DFT results

Q: What does DFT (r2SCAN) give for Zr₃Co₄Si₄ (zirconium cobalt silicide) (Immm) ((001)-plane biaxial strain: -2.4%)?
A: The mean density of states in a window of roughly ±0.4 eV centred on E_F is 0.612 states/eV per atom and the average in-plane stress (σ_xx + σ_yy)/2 (tensile > 0) is -10.24 GPa.

Task: estimate the hybrid DFT (HSE06) result for W6Mo3Cr3C7N5 (P1) (+1% biaxial strain in the (001) plane).
Answer: mean density of states in a window of roughly ±0.4 eV centred on E_F 0.268 states/eV per atom, energy relative to the unstrained structure 4.743 meV/atom and average in-plane stress (σ_xx + σ_yy)/2 (tensile > 0) 7.886 GPa

Task: estimate the DFT (r2SCAN) result for the Nb-Co compound NbCo₂ (P6₃/mmc) (-1.5% axial strain along [0001] at fixed cross-section).
Answer: mean density of states in a window of roughly ±0.4 eV centred on E_F 1.307 states/eV per atom, DOS spin polarization near E_F -11.92 % and maximum spin magnetic moment on a single atom 1.486 μB

Task: estimate the DFT (r2SCAN) result for Hf3TiRh4As4 (Pm) (on the lattice of Hf3TiRh4Si4) (remark: doubtful: the average over energy may be far from the value at the Fermi level itself, and can even change the other way).
Answer: mean density of states in a window of roughly ±0.4 eV centred on E_F 0.264 states/eV per atom